Calculated properties

| formula | case | theory | remark | result |
|---|---|---|---|---|
| bare Cu(111) slab | reaction [C6H3N3]H* + RuO4 → [C6H3N3]ORuO2(OH)* at a full inhibitor layer of benzotriazole (bound by benzotriazole → C6H4N3* + ½ H2; 4.7 per nm²), 1.48 nm² supercell, gas pressure 10 Pa | transition-state theory on rev-vdW-DF2//r²SCAN+rVV10 | not checked against measurements; from a constrained structure, not a true saddle; the adsorbed precursor is ionized, so this holds only at about one per cell; with estimated vibrations | lg(r_net / s⁻¹) per site, competing pathways excluded, T = 250 °C -1.4; lg(r_net / s⁻¹) per site, competing pathways excluded, T = 350 °C -1.2 |
| bare W2N(001) isostructural with tetragonal β-Mo2N | reaction MoCl5 → MoCl3* + Cl* + Cl* (in which further bonds part too), supercell area of 1.46 nm² | RPBE//r²SCAN+rVV10 | r2SCAN+rVV10 missed its lab check on barriers; its electronic state is in doubt; the slab has a lower form | energy barrier with respect to the adsorbed state 0.44 eV; transition-state energy referenced to the reactants at infinite separation -4.72 eV |
| bare (100) face of TiN | bis(ethylcyclopentadienyl)ruthenium adsorbed on a full inhibitor layer of diethyl sulfide (bound by Et2S → C2H5S* + C2H5*; 2.2 per nm²), less one molecule per cell,, supercell area of 1.78 nm² | rev-vdW-DF2//r²SCAN+rVV10 | not checked against measurements | adsorption energy of the intact molecule, negative when bound -1.06 eV |
| amorphous TiO2 with 4.1 OH/nm² after O-H* + Ru(cymene)(chd) → O-Ru(cymene)(chd·H)* | reaction Ru(cymene)(chd·H)* + H2 → RuH(cymene)(chd·H)* + H* (with that H on an atom that held the fragment, and then RuC16H24 leaves to the gas), supercell area of 1.46 nm² | optB88-vdW//r²SCAN+rVV10 | not checked against measurements; one patch of a glass that a learned potential made | E(adsorbed products) − E(separated reactants) 0.13 eV; reaction energy to the fully separated products, referenced to the separated reactants 1.89 eV; reaction energy for desorption of the gaseous product 1.76 eV |
| amorphous HfO2 surface bearing 6.7 OH groups per nm² | reaction O-H* + HfCl4 → O-HfCl3* + HCl at a full inhibitor layer of 1,2-ethanedithiol (bound by ethanedithiol + OH* → C2H5S2* + H2O; 3.3 per nm²), supercell area of 1.19 nm² | r²SCAN+rVV10 | an unconfirmed saddle; one patch of a glass that a learned potential made | r‡(H–Cl) for the reacting atoms 1.49 angstrom; r‡(Hf–O) for the reacting atoms 2.20 angstrom; r‡(O–H) for the reacting atoms 1.32 angstrom; r‡(Hf–Cl) for the reacting atoms 3.70 angstrom |
| bare W(110) | reaction C4H4N* + H2O → pyrrole + OH* at a full inhibitor layer of pyrrole (bound by pyrrole → C4H4N* + ½ H2; 4.7 per nm²), 1.48 nm² cell, gas at 10 Pa | transition-state theory on r²SCAN+rVV10 | this method missed its lab check on layers' densities and losses | Arrhenius activation energy Ea with the adsorbed state as initial state, T = 250 °C 0.57 eV; log10 of the attempt frequency for reaction from the adsorbed state in s⁻¹ at 250 °C 10.9; common logarithm of the forward reaction rate coefficient (per second, from the adsorbed state) at 250 °C 5.4; log10 of the reverse rate constant in s⁻¹ at 250 °C 0.4; Arrhenius activation energy for desorption of the gaseous product at 250 °C 1.66 eV; log10 of the attempt frequency for desorption of the volatile product in s⁻¹ at 250 °C 19.3 |
| amorphous MoO3 with an OH density of 4.1 nm⁻², as a model of native Mo oxide | reaction O-[C4H12NSi]* + Ru(EtCp)2 → O-Ru(EtCp)* + [C4H12NSi]EtCp (Ru(EtCp)2 = bis(ethylcyclopentadienyl)ruthenium) at a full inhibitor layer of bis(dimethylamino)dimethylsilane (bound by SiMe2(NMe2)2 + H* → SiC4H12N* + C2H7N; 2.0 per nm²), less one molecule per cell,, supercell area of 1.46 nm² | HSE06-D3(BJ)//r²SCAN+rVV10 | not checked against measurements; from a constrained structure, not a true saddle; its electronic state is in doubt; one patch of a glass that a learned potential made | transition-state energy referenced to the reactants at infinite separation 2.86 eV |
| amorphous SiO2 surface bearing 4.1 OH groups per nm² | reaction Ru(tmm)(CO)3 → Ru(tmm)(CO)2* + CO (Ru(tmm)(CO)3 = tricarbonyl(trimethylenemethane)ruthenium) at a full inhibitor layer of (dimethylamino)dimethyl(octyl)silane (bound by SiMe2(nOct)(NMe2) + H* → SiC10H23* + C2H7N; 2.8 per nm²), supercell area of 1.45 nm² | rev-vdW-DF2//r²SCAN+rVV10 | not checked against measurements; from a constrained structure, not a true saddle; one patch of a glass that a learned potential made; the slab has a lower form | transition-state energy referenced to the reactants at infinite separation 3.76 eV; energy barrier with respect to the adsorbed state 4.45 eV; shift of the transition-state energy by the inhibitor, inhibited less uninhibited surface, each at its best site 2.67 eV |
| Mo(110) + (2×1)-O(3-fold hollow) at θ = 1/2 | reaction O-[C3H9Si]* + Hf(NMe2)4 → O-Hf(NMe2)3* + [C3H9Si]NMe2 (Hf(NMe2)4 = tetrakis(dimethylamido)hafnium) at a full inhibitor layer of (dimethylamino)trimethylsilane (bound by SiMe3(NMe2) → SiC3H9* + C2H6N*; 1.1 per nm²), 1.82 nm² supercell, gas pressure 10 Pa | transition-state theory on rev-vdW-DF2//r²SCAN+rVV10 | not checked against measurements; from a constrained structure, not a true saddle; the top is only an upper limit; the top may be a constrained point on the way into the layer; with estimated vibrations | common logarithm of the forward reaction rate coefficient (per second, from the adsorbed state) at 250 °C -14.0 |
| hydroxylated hexagonal La2O3(0001) slab with a surface OH concentration of 10.0 nm⁻² | reaction O-H* + Hf(NMe2)4 → O-Hf(NMe2)3* + HNMe2 (Hf(NMe2)4 = tetrakis(dimethylamido)hafnium), 1.20 nm² supercell, gas pressure 10 Pa | transition-state theory on ωB97M-V//r²SCAN+rVV10 | r2SCAN+rVV10 missed its lab check on sticking probabilities; a lower path may exist; other bonds change too; the slab has a lower form; the surface has many forms, and lower ones may exist | log10 of the reverse rate constant in s⁻¹ at 250 °C 7.0; decadic logarithm of the reaction probability per incident molecule at 250 °C 0.0 |
| bare Ru(0001) slab | reaction [C4H6O2]H* + RuO4 → [C4H6O2]ORuO2(OH)* at a full inhibitor layer of butanoic acid (bound by nPrCOOH → C4H7O2* + ½ H2; 6.3 per nm²), 1.57 nm² supercell, gas pressure 10 Pa | transition-state theory on rev-vdW-DF2//r²SCAN+rVV10 | not checked against measurements; an unconfirmed saddle; with estimated vibrations | log10 of the reverse rate constant in s⁻¹ at 250 °C -6.1; decadic logarithm of the reaction probability per incident molecule at 250 °C -11.3 |
| F-terminated amorphous Al2O3 (7.2 F nm⁻²) | reaction Ru(PhEt)(Et-chd) → Ru(PhEt)* + Et-chd (Ru(PhEt)(Et-chd) = (1-ethyl-1,4-cyclohexadiene)(ethylbenzene)ruthenium), supercell area of 1.11 nm² | r²SCAN+rVV10 | one patch of a glass that a learned potential made; the slab has a lower form | length of the Ru-O bond created by the reaction, measured in the product 2.32 angstrom |